[RPBE at r2SCAN's lattice] BN (space group F-43m), N on B's site, charge 0, C3v symmetry: ⟨d(N–N)⟩ over 3 N neighbors of the defect N = 1.441 Å